First-principles data

With HSE06, we obtain for a substitutional As impurity at the S site (As_S) (site 1 of 2) in SnHgS₂ [P3m1, No. 156] (1 of 18 replaced) a substitution energy E_sub of 1.65 eV. Calculations on YCrO4 [I41/amd] with HSE06 yield a largest atomic spin magnetic moment of 0.992 μ_B.